Computed values

vanadium tungsten oxide VWO5 (Amm2); HISS; volume per atom 12.3 A^3/atom
cinnabar (mercury sulfide), +3% (0001) biaxial strain, out-of-plane dimension fixed; rev-vdW-DF2; total energy per atom referenced to zero strain 4.863 meV/atom; average of the two in-plane principal stresses (tension taken as positive) 0.963 GPa
AuCu2In intermetallic (Pmmm), constrained to the AuAg2In lattice; HSE06 hybrid DFT; calculated electronic band gap 0.00 eV
W3Sn intermetallic (Pm-3n); HSE06 hybrid DFT; frequency of the lowest Γ-point optical mode (negative values denote imaginary frequencies) 83.55 cm^-1
Na3LiSn2O6 (P1); r2SCAN meta-GGA; ω_max(Γ) of the simulation cell 693.6 cm^-1
potassium sodium bismuth bromide KNa2BiBr6 (R3), +1.6% biaxial strain parallel to (0001); DFT (PBEsol); volume per atom 33.8 A^3/atom
Mg2Hg2TeSe3 (Fmm2); r2SCAN meta-GGA; effective mass of electrons 0.11 mₑ
NaSbTe2 (R3m); DFT (PBEsol); effective mass of electrons 0.13 mₑ